First-principles data

Fe$_{2}$CrMn (Immm, orthorhombic)
functional: AM05
net magnetic moment: 1.20 μB/atom

Cu2FeSnS4 (I-42m), (100) surface, 5.4 Å film
functional: HSE03
remark: not the ground state
net magnetic moment: 0.50 μB/atom

Fe4AsPO11 (P1)
functional: GGA-PBEsol
remark: not the ground state
net magnetic moment: 1.06 μB/atom

CuAgCr$_{2}$Sn$_{2}$Se$_{8}$ (Imm2, orthorhombic)
functional: r²SCAN
net magnetic moment: 0.43 μB/atom

Ir2Co5 (C2/m), (001) surface, 5.6 Å film
functional: r²SCAN
remark: doubtful: two programs disagree under PBEsol
net magnetic moment: 1.74 μB/atom

Ir$_{6}$NiGa$_{5}$, (001) film, approx. thickness: 13 Å, orientation: {110} (parent cubic basis), substitution: Al for outermost Ga
functional: DFT-LDA
net magnetic moment: 0.00 μB/atom

Fe$_{2}$Pt, (001) film, thickness ≈ 11 Å, Co substituted for the outermost Fe
functional: HSE
net magnetic moment: 2.06 μB/atom

Co$_{2}$Al(100) slab (Cmmm, orthorhombic), film 8.0 angstroms in thickness
functional: r²SCAN
net magnetic moment: 0.89 μB/atom

NaFeH$_{3}$(11$\bar{2}$0) slab (P6$_{3}$/mmc, hexagonal), film 7.5 angstroms in thickness
functional: HSE
remark: doubtful: the cells may be in different spin or electronic states, so their differences needn't come from the stated change
net magnetic moment: 0.40 μB/atom

Co3PtPd (R3m), (11-20) surface, 9.2 Å film
functional: GGA-PBEsol
net magnetic moment: 1.22 μB/atom

Zn$_{3}$CoF$_{8}$ (C2/m, monoclinic)
functional: r²SCAN
net magnetic moment: 0.25 μB/atom

CaMn2C2 (Fddd)
functional: r²SCAN
net magnetic moment: 0.44 μB/atom